When a neutral vanadium vacancy (Vac_V) (16-fold site) in Ti2V11 in R-3m, rhombohedral (52-atom cell, V-rich) is calculated with r²SCAN+rVV10, the formation energy is 5.05 eV. When neutral interstitial Pt (Pt_i) in HfPt4Se10 in P-3m1, trigonal (45-atom cell, from the pure elements) is calculated with r2SCAN (remark: doubtful: it includes the strain energy of another functional's geometry), the formation energy is 1.08 eV. We ran LDA on a neutral Y-on-In antisite (Y_In) (site 1 of 2) in YSc3In2N6 in P3m1, trigonal (48-atom cell, from the pure elements) (remark: doubtful: it includes the strain energy of another functional's geometry) and found that its formation energy is -4.32 eV. When a neutral Ga-on-Al antisite (Ga_Al) in Ti3Ir2CuGaAl2 in Amm2, orthorhombic (27-atom cell, from the pure elements) is calculated with r²SCAN+SOC, the formation energy is 0.14 eV. When a neutral Pd vacancy (V_Pd) (site 2 of 4) in Ba2Pd3As3 in Immm, orthorhombic (32-atom cell, from the pure elements) is calculated with PBEsol, the formation energy is 1.03 eV. When a neutral Ir vacancy (V_Ir) (14-fold site) in Mg2Ir5AlB2 in P4/mbm, tetragonal (40-atom cell, from the pure elements) is calculated with SevenNet-l3i5 (machine-learned potential), the formation energy is 1.48 eV. We ran LDA on a neutral Bi vacancy (12-fold site) in Ba7Bi3O2 in I4/mmm (24-atom cell, from the pure elements) (remark: doubtful: it includes the strain energy of another functional's geometry) and found that its formation energy is 5.17 eV. When a neutral N interstitial defect (N_i) in PdGa5 in I4/mcm, tetragonal (24-atom cell, Pd-rich) is calculated with BEEF-vdW (remark: doubtful: it includes the strain energy of another functional's geometry), the formation energy is 1.23 eV. When a neutral Sn-on-Ca antisite in CaCuSn in Pnma (24-atom cell, from the pure elements) is calculated with PBEsol, the formation energy is 1.81 eV. When a neutral K-on-Sr antisite (site 2 of 2) in KSr2InBr6 in R3 (30-atom cell, from the pure elements) is calculated with SevenNet-0 (machine-learned potential), the formation energy is 1.82 eV. When a neutral Se interstitial in Cd6S2Se3Te in P3m1 (48-atom cell, from the pure elements) is calculated with r²SCAN+D3(BJ), the formation energy is 1.48 eV. We ran r2SCAN on a neutral Ni vacancy (V_Ni) in Ni3Cu3S8 in R-3m, rhombohedral (28-atom cell, from the pure elements) and found that its formation energy is 3.26 eV.